Simulation summary

Within PBEsol, intermetallic LaAuAl in Pnma (r²SCAN geometry, b < c < a setting) is found to have a ballistic conductance per unit area across the (001) plane of 0.372 ×10¹⁵ S/m², a ballistic conductance per unit area across the (100) plane of 0.421 ×10¹⁵ S/m², a ballistic conductance per unit area across the (010) plane of 0.439 ×10¹⁵ S/m², a ballistic conductance per unit area across the (110) plane of 0.435 ×10¹⁵ S/m², a ballistic conductance per unit area across the (101) plane of 0.415 ×10¹⁵ S/m² and a ballistic conductance per unit area across the (011) plane of 0.420 ×10¹⁵ S/m².
zirconium vanadium phosphide (ZrVP) in Pnma (r2SCAN-optimized geometry with lattice parameters b < a < c) was studied in r2SCAN + spin-orbit coupling, where its ballistic conductance per unit area across the (001) plane equals 0.335 ×10¹⁵ S/m², its ballistic conductance per unit area across the (100) plane equals 0.362 ×10¹⁵ S/m², its ballistic conductance per unit area across the (010) plane equals 0.315 ×10¹⁵ S/m², its ballistic conductance per unit area across the (110) plane equals 0.322 ×10¹⁵ S/m², its ballistic conductance per unit area across the (101) plane equals 0.353 ×10¹⁵ S/m² and its ballistic conductance per unit area across the (011) plane equals 0.313 ×10¹⁵ S/m².
Within HSE06, lanthanum palladium silicide (La3Pd4Si4) in Immm (r2SCAN-optimized geometry with lattice parameters a < b < c) is found to have a ballistic conductance per unit area across the (111) plane of 0.489 ×10¹⁵ S/m².
intermetallic La2Ni2Zn in Immm (r2SCAN-optimized geometry with lattice parameters a < b < c) was studied in r2SCAN, where its ballistic conductance per unit area across the (111) plane equals 0.504 ×10¹⁵ S/m².
Within RPBE, Heusler Pd2ScAl (remark: not checked against measurements; the lattice has imaginary phonons at 295 K in one or more functionals) is found to have a ballistic conductance per unit area across the (001) plane of 0.676 ×10¹⁵ S/m², a ballistic conductance per unit area across the (110) plane of 0.768 ×10¹⁵ S/m², a ballistic conductance per unit area across the (111) plane of 0.830 ×10¹⁵ S/m² and a ⟨G/A⟩ in the ballistic limit, averaged over all plane normals of 0.763 ×10¹⁵ S/m².
hafnium copper silicide (Hf2CuSi4) in Cmcm (at the r2SCAN equilibrium geometry, lattice constants ordered c < a < b) was studied in HSE06, where its ballistic conductance per unit area across the (111) plane equals 0.349 ×10¹⁵ S/m².
Within PBEsol, intermetallic MgZr2 in R-3m (DFT-r2SCAN optimised crystal structure) is found to have a ballistic conductance per unit area across the (0001) plane of 0.217 ×10¹⁵ S/m², a ballistic conductance per unit area across the (10-10) plane of 0.465 ×10¹⁵ S/m², a ballistic conductance per unit area across the (11-20) plane of 0.476 ×10¹⁵ S/m² and a ballistic conductance per unit area across the (10-11) plane of 0.462 ×10¹⁵ S/m².
B11 TiAu in P4/nmm (r2SCAN structure) was studied in r2SCAN + spin-orbit coupling, where its ballistic conductance per unit area across the (001) plane equals 0.311 ×10¹⁵ S/m², its ballistic conductance per unit area across the (100) plane equals 0.631 ×10¹⁵ S/m², its ballistic conductance per unit area across the (110) plane equals 0.587 ×10¹⁵ S/m², its ballistic conductance per unit area across the (101) plane equals 0.573 ×10¹⁵ S/m² and its ballistic conductance per unit area across the (111) plane equals 0.558 ×10¹⁵ S/m².
Within r2SCAN, intermetallic CaRhSn2 in Cmcm (r2SCAN-relaxed structure, a < c < b) is found to have a ballistic conductance per unit area across the (001) plane of 0.380 ×10¹⁵ S/m², a ballistic conductance per unit area across the (100) plane of 0.448 ×10¹⁵ S/m², a ballistic conductance per unit area across the (010) plane of 0.307 ×10¹⁵ S/m², a ballistic conductance per unit area across the (110) plane of 0.436 ×10¹⁵ S/m², a ballistic conductance per unit area across the (101) plane of 0.440 ×10¹⁵ S/m² and a ballistic conductance per unit area across the (011) plane of 0.377 ×10¹⁵ S/m².
barium silver arsenide (BaAg2As2) in I4/mmm (DFT-r2SCAN optimised crystal structure) was studied in r2SCAN, where its ballistic conductance per unit area across the (001) plane equals 0.248 ×10¹⁵ S/m², its ballistic conductance per unit area across the (100) plane equals 0.160 ×10¹⁵ S/m², its ballistic conductance per unit area across the (110) plane equals 0.170 ×10¹⁵ S/m², its ballistic conductance per unit area across the (101) plane equals 0.172 ×10¹⁵ S/m² and its ballistic conductance per unit area across the (111) plane equals 0.175 ×10¹⁵ S/m².
Sc2Ru12P7 in P-6 (r2SCAN structure) was studied in LAK, where its ballistic conductance per unit area across the (0001) plane equals 0.408 ×10¹⁵ S/m², its ballistic conductance per unit area across the (10-10) plane equals 0.181 ×10¹⁵ S/m², its ballistic conductance per unit area across the (11-20) plane equals 0.182 ×10¹⁵ S/m² and its ballistic conductance per unit area across the (10-11) plane equals 0.379 ×10¹⁵ S/m².
Within r2SCAN + spin-orbit coupling, BiReO4 in Cmcm (r2SCAN structure, axes a < c < b) is found to have a ballistic conductance per unit area across the (111) plane of 0.410 ×10¹⁵ S/m².
Within LAK, C15 Al2Ca (DFT-r2SCAN optimised crystal structure) is found to have a ballistic conductance per unit area across the (001) plane of 0.649 ×10¹⁵ S/m², a ballistic conductance per unit area across the (110) plane of 0.642 ×10¹⁵ S/m² and a ballistic conductance per unit area across the (111) plane of 0.598 ×10¹⁵ S/m².
rubidium silver selenide (RbAg5Se3) in P4/nbm (DFT-r2SCAN optimised crystal structure) was studied in HSE06 (remark: its Fermi surface is small, so slight doping could change this greatly), where its ballistic conductance per unit area across the (001) plane equals 0.00217 ×10¹⁵ S/m², its ballistic conductance per unit area across the (100) plane equals 0.00299 ×10¹⁵ S/m², its ballistic conductance per unit area across the (110) plane equals 0.00290 ×10¹⁵ S/m², its ballistic conductance per unit area across the (101) plane equals 0.00286 ×10¹⁵ S/m² and its ballistic conductance per unit area across the (111) plane equals 0.00284 ×10¹⁵ S/m².
Within HSE06, Cu3Au-type VIr3 (DFT-r2SCAN optimised crystal structure) is found to have a ballistic conductance per unit area across the (001) plane of 0.668 ×10¹⁵ S/m², a ballistic conductance per unit area across the (110) plane of 0.651 ×10¹⁵ S/m² and a ballistic conductance per unit area across the (111) plane of 0.668 ×10¹⁵ S/m².
B19 MoRh in Pmma was studied in r2SCAN + spin-orbit coupling (remark: not checked against measurements; the lattice has imaginary phonons at 295 K in one or more functionals), where its ballistic conductance per unit area across the (001) plane equals 0.958 ×10¹⁵ S/m², its ballistic conductance per unit area across the (100) plane equals 1.03 ×10¹⁵ S/m², its ballistic conductance per unit area across the (010) plane equals 1.27 ×10¹⁵ S/m², its ballistic conductance per unit area across the (110) plane equals 1.28 ×10¹⁵ S/m², its ballistic conductance per unit area across the (101) plane equals 1.07 ×10¹⁵ S/m² and its ballistic conductance per unit area across the (011) plane equals 1.23 ×10¹⁵ S/m².
Within r2SCAN, potassium rhodium phosphide (KRh2P2) in I4/mmm (DFT-r2SCAN optimised crystal structure) is found to have a ballistic conductance per unit area across the (001) plane of 0.0712 ×10¹⁵ S/m², a ballistic conductance per unit area across the (100) plane of 0.390 ×10¹⁵ S/m², a ballistic conductance per unit area across the (110) plane of 0.384 ×10¹⁵ S/m², a ballistic conductance per unit area across the (101) plane of 0.374 ×10¹⁵ S/m² and a ballistic conductance per unit area across the (111) plane of 0.376 ×10¹⁵ S/m².
Within r2SCAN, intermetallic LuRhIn in Pnma (r2SCAN-optimized geometry with lattice parameters b < a < c) is found to have a ballistic conductance per unit area across the (001) plane of 0.262 ×10¹⁵ S/m², a ballistic conductance per unit area across the (100) plane of 0.407 ×10¹⁵ S/m², a ballistic conductance per unit area across the (010) plane of 0.557 ×10¹⁵ S/m², a ballistic conductance per unit area across the (110) plane of 0.535 ×10¹⁵ S/m², a ballistic conductance per unit area across the (101) plane of 0.360 ×10¹⁵ S/m² and a ballistic conductance per unit area across the (011) plane of 0.514 ×10¹⁵ S/m².
HfSb in P213 (r2SCAN structure) was studied in r2SCAN + spin-orbit coupling, where its ballistic conductance per unit area across the (001) plane equals 0.389 ×10¹⁵ S/m², its ballistic conductance per unit area across the (110) plane equals 0.386 ×10¹⁵ S/m² and its ballistic conductance per unit area across the (111) plane equals 0.396 ×10¹⁵ S/m².
Within r2SCAN, Pt2Ga3 in P-3m1 (r2SCAN structure) is found to have a ballistic conductance per unit area across the (0001) plane of 0.353 ×10¹⁵ S/m², a ballistic conductance per unit area across the (10-10) plane of 0.535 ×10¹⁵ S/m², a ballistic conductance per unit area across the (11-20) plane of 0.524 ×10¹⁵ S/m² and a ballistic conductance per unit area across the (10-11) plane of 0.493 ×10¹⁵ S/m².
Within r2SCAN, LaPt2Si2 in P4/nmm (r2SCAN structure) is found to have a ballistic conductance per unit area across the (001) plane of 0.296 ×10¹⁵ S/m², a ballistic conductance per unit area across the (100) plane of 0.687 ×10¹⁵ S/m², a ballistic conductance per unit area across the (110) plane of 0.673 ×10¹⁵ S/m², a ballistic conductance per unit area across the (101) plane of 0.643 ×10¹⁵ S/m² and a ballistic conductance per unit area across the (111) plane of 0.649 ×10¹⁵ S/m².
intermetallic K2SnBi in Pbcm (at the r2SCAN equilibrium geometry, lattice constants ordered c < a < b) was studied in HSE06 (remark: without dispersion, so weakly bound layers or chains may lie too far apart; this method found a gap on its coarse mesh, which may be false), where its ballistic conductance per unit area across the (001) plane equals 0.168 ×10¹⁵ S/m², its ballistic conductance per unit area across the (100) plane equals 0.0187 ×10¹⁵ S/m², its ballistic conductance per unit area across the (010) plane equals 0.0167 ×10¹⁵ S/m², its ballistic conductance per unit area across the (110) plane equals 0.0197 ×10¹⁵ S/m², its ballistic conductance per unit area across the (101) plane equals 0.123 ×10¹⁵ S/m² and its ballistic conductance per unit area across the (011) plane equals 0.152 ×10¹⁵ S/m².
Within PBEsol, CrB-type WB (at the r2SCAN equilibrium geometry, lattice constants ordered c < a < b) is found to have a ballistic conductance per unit area across the (001) plane of 1.24 ×10¹⁵ S/m², a ballistic conductance per unit area across the (100) plane of 0.958 ×10¹⁵ S/m², a ballistic conductance per unit area across the (010) plane of 1.01 ×10¹⁵ S/m², a ballistic conductance per unit area across the (110) plane of 0.977 ×10¹⁵ S/m², a ballistic conductance per unit area across the (101) plane of 1.08 ×10¹⁵ S/m² and a ballistic conductance per unit area across the (011) plane of 1.20 ×10¹⁵ S/m².
Lu3BC3 in Cmcm (r2SCAN-optimized geometry with lattice parameters a < b < c) was studied in PBEsol, where its ballistic conductance per unit area across the (001) plane equals 0.171 ×10¹⁵ S/m², its ballistic conductance per unit area across the (100) plane equals 0.162 ×10¹⁵ S/m², its ballistic conductance per unit area across the (010) plane equals 0.172 ×10¹⁵ S/m², its ballistic conductance per unit area across the (110) plane equals 0.177 ×10¹⁵ S/m², its ballistic conductance per unit area across the (101) plane equals 0.168 ×10¹⁵ S/m² and its ballistic conductance per unit area across the (011) plane equals 0.174 ×10¹⁵ S/m².
Within PBEsol, intermetallic Ti2Pd3 in Cmcm (DFT structure at the r2SCAN level, a axis longest and c shortest) is found to have a ballistic conductance per unit area across the (111) plane of 0.485 ×10¹⁵ S/m².
Within HSE06, intermetallic BaAg2Sn2 in I4/mmm (DFT-r2SCAN optimised crystal structure) is found to have a ballistic conductance per unit area across the (001) plane of 0.524 ×10¹⁵ S/m², a ballistic conductance per unit area across the (100) plane of 0.415 ×10¹⁵ S/m², a ballistic conductance per unit area across the (110) plane of 0.409 ×10¹⁵ S/m², a ballistic conductance per unit area across the (101) plane of 0.434 ×10¹⁵ S/m² and a ballistic conductance per unit area across the (111) plane of 0.419 ×10¹⁵ S/m².
4H hexagonal Ag (DFT-r2SCAN optimised crystal structure) was studied in PBEsol, where its ballistic conductance per unit area across the (0001) plane equals 0.843 ×10¹⁵ S/m², its ballistic conductance per unit area across the (10-10) plane equals 0.845 ×10¹⁵ S/m², its ballistic conductance per unit area across the (11-20) plane equals 0.906 ×10¹⁵ S/m² and its ballistic conductance per unit area across the (10-11) plane equals 0.851 ×10¹⁵ S/m².
Within r2SCAN + spin-orbit coupling, intermetallic Al6Re in Cmcm (r2SCAN-optimized geometry with lattice parameters b < a < c) is found to have a ballistic conductance per unit area across the (001) plane of 0.308 ×10¹⁵ S/m², a ballistic conductance per unit area across the (100) plane of 0.193 ×10¹⁵ S/m², a ballistic conductance per unit area across the (010) plane of 0.276 ×10¹⁵ S/m², a ballistic conductance per unit area across the (110) plane of 0.236 ×10¹⁵ S/m², a ballistic conductance per unit area across the (101) plane of 0.243 ×10¹⁵ S/m² and a ballistic conductance per unit area across the (011) plane of 0.279 ×10¹⁵ S/m².
Within HSE06, intermetallic YNiIn2 in Cmcm (r2SCAN-relaxed structure, a < c < b) is found to have a ballistic conductance per unit area across the (111) plane of 0.433 ×10¹⁵ S/m².
ScCu2Si2 in I4/mmm was studied in LAK (remark: not checked against measurements), where its ballistic conductance per unit area across the (001) plane equals 0.388 ×10¹⁵ S/m², its ballistic conductance per unit area across the (100) plane equals 0.414 ×10¹⁵ S/m², its ballistic conductance per unit area across the (110) plane equals 0.400 ×10¹⁵ S/m², its ballistic conductance per unit area across the (101) plane equals 0.414 ×10¹⁵ S/m², its ballistic conductance per unit area across the (111) plane equals 0.399 ×10¹⁵ S/m² and its ⟨G/A⟩ in the ballistic limit, averaged over all plane normals equals 0.406 ×10¹⁵ S/m².
Within LAK, B31 RhSi (r2SCAN-optimized geometry with lattice parameters b < a < c) is found to have a ballistic conductance per unit area across the (001) plane of 0.241 ×10¹⁵ S/m², a ballistic conductance per unit area across the (100) plane of 0.116 ×10¹⁵ S/m², a ballistic conductance per unit area across the (010) plane of 0.361 ×10¹⁵ S/m², a ballistic conductance per unit area across the (110) plane of 0.319 ×10¹⁵ S/m², a ballistic conductance per unit area across the (101) plane of 0.179 ×10¹⁵ S/m² and a ballistic conductance per unit area across the (011) plane of 0.344 ×10¹⁵ S/m².
Within PBEsol, yttrium nickel boride (YNiB4) in I4/mmm (DFT-r2SCAN optimised crystal structure) is found to have a ballistic conductance per unit area across the (001) plane of 0.325 ×10¹⁵ S/m², a ballistic conductance per unit area across the (100) plane of 0.325 ×10¹⁵ S/m², a ballistic conductance per unit area across the (110) plane of 0.317 ×10¹⁵ S/m², a ballistic conductance per unit area across the (101) plane of 0.339 ×10¹⁵ S/m² and a ballistic conductance per unit area across the (111) plane of 0.332 ×10¹⁵ S/m².